First-principles data

formula	symmetry	system	functional	remark	result
CuAgCd10	P4/mmm	2 + 2 superlattice	PBEsol	-	volume 19.3 Å³ per atom
Sr3MgSe2S2	P4mm	4 + 4 superlattice	GLLB-SC	-	hole mass (harmonic mean over directions) 0.697 m_e
LuScSe4	P4/nmm	2 + 2 superlattice	PET-OMat-S (machine-learned potential)	-	volume 21.3 Å³ per atom
NiSnBiSb	Pm	1 + 1 superlattice	r2SCAN	-	volume 29.5 Å³ per atom
Ba2Ca2SeSTe2	P-1	2 + 2 superlattice	PET-OMAD-S (machine-learned potential)	-	shear modulus (Hill average) 23.45 GPa; Young's modulus (Hill average) 58.85 GPa; Poisson's ratio (Hill average) 0.255; longitudinal speed of sound in a polycrystal 3.911 km/s; transverse speed of sound in a polycrystal 2.243 km/s; elastic Debye temperature 233.4 K
TiNb4In	Amm2	-	PBEsol	-	density of states within about 0.4 eV of the Fermi level 1.129 states/eV per atom
Fe6ScAlN	P4mm	1 + 1 superlattice	r2SCAN	-	magnetic moment 1.37 μB per atom
PdPtSi	P4/nmm	1 + 1 superlattice	SCAN	doubtful: it includes the strain energy of another functional's geometry	formation energy -0.82 eV per atom